DFT results

Q: What does r2SCAN give for the (112) surface of BeIn2SiN4 in I-4 (remark: may be polar)?
A: The surface energy is 2.1 J/m².

Q: What does r²SCAN+rVV10 give for tetragonal Cu2ZnSiTe4 in I-4?
A: The density is 5.80 g/cm³, the energy above competing phases is 8 meV/atom and the cohesive energy is 3.31 eV/atom.
In the lab, Cu2ZnSiTe4 (stannite, I-42m) shows a density of 5.77 g/cm³ (300 K, X-ray).